Q: What does PBEsol on r²SCAN geometries give for Cu diffusion by exchange with a vacancy in cobalt disilicide (Fm-3m) (on Si's site, paired with a vacancy of Si) (remark: not checked against measurements; a structure wasn't relaxed in its final electronic state)?
A: The solute–vacancy binding energy (positive = attractive) is 0.08 eV.

Q: What does r²SCAN+rVV10 + spin-orbit coupling give for Ge replacing one P atom in isolated phosphorene (remark: depends on the cell's size; such values missed their lab check)?
A: The charge-state transition level (+1/0) referenced to the VBM is -0.26 eV, the charge-state transition level (+1/0) under the CBM is 1.29 eV and the ε(+1/0) vs. vacuum is -5.45 eV.